First-principles data

- boron aluminum yttrium oxide glass (B0.53Al0.35Y0.12O1.5): DFT (r2SCAN) (remark: a learned potential made the glass) static dielectric constant 7.38
- Ge–As–Te glass (9 at.% Ge, 47 at.% As and 44 at.% Te): r²SCAN with HSE06's shift (remark: a learned potential made the glass; this method failed a lab check: Tauc gap, between like materials) calculated Tauc gap 0.761 eV
- hafnium niobium aluminum oxide glass (Nb/(Hf+Nb+Al) = 0.2, Al/(Hf+Nb+Al) = 0.18): DFT (r2SCAN) (remark: a learned potential made the glass) static dielectric constant 21.5
- zinc indium tin magnesium oxide glass (In/(Zn+In+Sn+Mg) = 0.24, Sn/(Zn+In+Sn+Mg) = 0.22, Mg/(Zn+In+Sn+Mg) = 0.18): DFT (r2SCAN) (remark: a learned potential made the glass) static dielectric constant 13.9
- aluminum silicon potassium oxide glass (Si/(Al+Si+K) = 0.18, K/(Al+Si+K) = 0.11): r²SCAN with HSE06's shift (remark: a learned potential made the glass) calculated Tauc gap 5.75 eV, refractive index at 633 nm 1.593
- hafnium scandium tantalum oxide glass (Sc/(Hf+Sc+Ta) = 0.28, Ta/(Hf+Sc+Ta) = 0.11): r²SCAN with HSE06's shift (remark: a learned potential made the glass) calculated Tauc gap 5.14 eV, refractive index at 633 nm 2.102
- amorphous Pb50Ta50 oxide: r²SCAN+rVV10 (remark: a learned potential made the glass) density 7.982 g/cm³, Young's modulus 43.9 GPa, mean coordination of the cations 5.49, mean bond length 2.223 Å, formation energy -2.42 eV/atom
- hafnium silicon oxide glass (Hf0.54Si0.46O2): DFT (r2SCAN) (remark: a learned potential made the glass) static dielectric constant 9.80
- amorphous As23S69Se8: r²SCAN with HSE06's shift (remark: a learned potential made the glass) refractive index at 1550 nm 2.317
- tantalum aluminum oxide glass (Al/(Ta+Al) = 0.48): r²SCAN with HSE06's shift (remark: a learned potential made the glass) calculated Tauc gap 4.88 eV, refractive index at 633 nm 1.919
- indium magnesium oxide glass (Mg/(In+Mg) = 0.08): DFT (r2SCAN) (remark: a learned potential made the glass) static dielectric constant 15.6
- Ge–As–Se glass (25 at.% Ge, 45 at.% As and 30 at.% Se): r²SCAN with HSE06's shift (remark: a learned potential made the glass; this method failed a lab check: Tauc gap, between like materials) calculated Tauc gap 0.911 eV
- boron silicon yttrium oxide glass (Si/(B+Si+Y) = 0.31, Y/(B+Si+Y) = 0.05): r²SCAN with HSE06's shift (remark: a learned potential made the glass) calculated Tauc gap 7.28 eV, refractive index at 633 nm 1.493
- Zr-Te-O glass (cation ratio Zr:Te = 12:88): r²SCAN+rVV10 (remark: a learned potential made the glass) density 5.491 g/cm³, Young's modulus 49.7 GPa, mean coordination of the cations 4.34, mean bond length 1.996 Å, formation energy -1.41 eV/atom
- zirconium lanthanum oxide glass (La/(Zr+La) = 0.15): r²SCAN+rVV10 (remark: a learned potential made the glass) density 5.554 g/cm³, Young's modulus 123 GPa, mean coordination of the cations 6.55, mean bond length 2.192 Å, formation energy -3.69 eV/atom
- titanium aluminum oxide glass (Al/(Ti+Al) = 0.48): r²SCAN with HSE06's shift (remark: a learned potential made the glass) calculated Tauc gap 4.15 eV, refractive index at 633 nm 2.090